First-principles data

DFT (PBEsol) gives a P dopant on an O site (next to 2 Ca and 4 Sr) in orthorhombic ordered Sr0.75Ca0.25O (space group Cmmm) (1 in 16) a net spin moment of the cell of 1 μB and a largest spin moment on one atom of 0.514 μB.